DFT results

Compound  Space group  System  Functional  Remark  Result
HfTiGe4  C2/m, monoclinic  (110) surface plane, 8.9 Å thick  PBEsol  -  avg. NN distance rNN 2.683 Å; separation of the film's two opposite outermost atomic planes 7.478 Å; minimum interatomic distance 2.569 Å
LaBiTe  P4/nmm, tetragonal  P dopant on a Te site, on 1 of 8 sublattice sites  r²SCAN  -  a 4.495 Å; unit-cell parameter c 9.634 Å; average nearest-neighbor distance at the 5-coordinate dopant site 3.116 Å; change in cell volume per atom -1.780 %
RhGaO4  I41md  -  SevenNet-l3i5 (machine-learned potential)  -  incompressibility 194 GPa
SrPdCuGe2  I-4m2, tetragonal  Zn dopant on a Ge site, on 1 of 10 sublattice sites  r2SCAN+SOC  -  DOS within ~0.4 eV of EF 0.430 states/eV per atom
LaY2In9  P4/mmm, tetragonal  Ta dopant on an Y site, on 1 of 4 sublattice sites  optB88-vdW  doubtful: it includes the strain energy of another functional's geometry  substitution energy E_sub 3.39 eV
La5Ag2Sb  I4/mcm, tetragonal  Cu dopant on an Ag site, on 1 of 8 sublattice sites  HSE06  -  DOS within ~0.4 eV of EF 0.901 states/eV per atom
W2AgCuAl8  P312, trigonal  neutral W monovacancy (next to 9 Al and 3 Cu), 36-atom supercell  r2SCAN+SOC  -  DOS within ~0.4 eV of EF 0.447 states/eV per atom
TaNbW14  Cmmm, orthorhombic  neutral Ta-on-W antisite (site 4 of 6), vs. pure elements, 32 atoms/cell  r²SCAN  -  formation energy -0.35 eV
Hf4TaSSe9  P1  neutral Se vacancy (site 5 of 9), 30-atom cell  optB88-vdW  -  DOS within ~0.4 eV of EF 0.252 states/eV per atom
SnPt4Se10  P-3m1, trigonal  S dopant on a Se site (site 5 of 5), 10% S doping  rVV10  -  DOS within ~0.4 eV of EF 0.253 states/eV per atom
Ni3Au  I4/mmm, tetragonal  Li dopant on a Ni site (site 1 of 2), 16.7% Li doping  PBEsol+DMFT  -  maximum PM-phase persistent d-shell moment 0.388 μ_B; highest instantaneous on-site magnetic moment of the d electrons 1.017 μ_B
Pd3Tl2Se2  R-3m, rhombohedral  S dopant on a Se site, on 1 of 8 sublattice sites  PBEsol  -  substitution energy E_sub -0.12 eV
Ir3Cu4Al3  P2/m, monoclinic  (100) surface plane, 16.9 Å thick  HSE06  -  DOS within ~0.2 eV of EF 0.352 states/eV per atom
Ti6C5  C2/m, monoclinic  (110) surface plane, 4.4 Å thick  LDA  doubtful: it includes the strain energy of another functional's geometry  surface energy per unit area 3.25 J m⁻²
HfNb7C6Si2  P3m1, trigonal  P dopant on a C site (site 2 of 6), 4.17% P doping  r²SCAN  -  a 3.212 Å; unit-cell parameter c 23.12 Å; average nearest-neighbor distance at the 6-coordinate dopant site 2.436 Å; change in cell volume per atom 1.353 %
Ni2AgAl3  P4/mmm, tetragonal  (110) surface plane, 6.1 Å thick  HSE06  -  computed energy band gap 0.00 eV
Hf2Zn3In  Fmmm  neutral Zn vacancy (next to 6 Hf, 3 In and 2 Zn), 36-atom cell  r²SCAN  -  average outward displacement of the defect's nearest neighbors -0.024 Å; largest displacement of a host atom 0.182 Å
Sc3Ir2Zn  P4/mmm  neutral Ir-on-Sc antisite (14-fold site), 24-atom cell, from the pure elements  vdW-DF2  doubtful: it includes the strain energy of another functional's geometry  formation energy 0.93 eV
ZrWMo2S8  P-6m2  -  HISS+SOC  -  DOS within ~0.4 eV of EF 0.095 states/eV per atom
LaZnSi  P-6m2, hexagonal  Ag dopant on a Zn site, on 1 of 8 sublattice sites  OFR2  -  DOS within ~0.4 eV of EF 0.624 states/eV per atom
Au2AgIn2Sn  P-4m2  Zn substituting for Au, 1 in 8  r²SCAN  -  substitution energy E_sub 0.59 eV
Ti2NbPd  P4/mmm, tetragonal  (110) surface plane, 6.7 Å thick  r2SCAN+SOC  -  computed energy band gap 0.00 eV
La2PtZn3Ga4  P-4m2, tetragonal  neutral Ga monovacancy (site 2 of 3), 40-atom supercell  optPBE-vdW  -  DOS within ~0.4 eV of EF 0.508 states/eV per atom
Hf4FePt  P4/mcc, tetragonal  (101) surface plane, 4.2 Å thick  HSE06  -  computed energy band gap 0.00 eV
In2MnHf2S6  C2/m, monoclinic  -  SevenNet-l3i5 (machine-learned potential)  -  formation energy from the elements -1.05 eV per atom
V2Ir9Zn  P4/mmm, tetragonal  -  HISS  -  DOS within ~0.4 eV of EF 0.488 states/eV per atom
Sc2Mn2O7  Fd-3m  Y substituting for Sc, 1 in 8  PBEsol  -  total magnetic moment per cell 24 μ_B; highest spin moment of any atom 2.556 μ_B
SrY4In5  P4/mmm, tetragonal  (110) surface plane, 10.6 Å thick  r²SCAN  -  avg. NN distance rNN 3.239 Å; separation of the film's two opposite outermost atomic planes 8.919 Å; minimum interatomic distance 3.159 Å
TlAu3O6  C2/m, monoclinic  Mn dopant on an Au site (site 2 of 2), on 1 of 9 sublattice sites  r2SCAN+rVV10  -  a 10.35 Å; lattice parameter b 6.801 Å; unit-cell parameter c 3.918 Å; average nearest-neighbor distance at the 4-coordinate dopant site 1.890 Å; change in cell volume per atom -3.069 %
PrAl2Si2  P-3m1, trigonal  (10-11) surface plane, 6.4 Å thick  PBEsol  -  WF 3.68 eV
Sn2Ge3Si7  Pm  neutral Ge vacancy (site 3 of 3), 24-atom cell, from the pure elements  PET-OMat-S (machine-learned potential)  -  formation energy 2.37 eV
Fe2PtPdNi2  P4/mmm, tetragonal  (101) surface plane, 10.2 Å thick  HSE06  -  WF 4.44 eV